AgPt<sub>5</sub>P (space group P4/mmm); MS1; formation energy from the elements: -0.16 eV/atom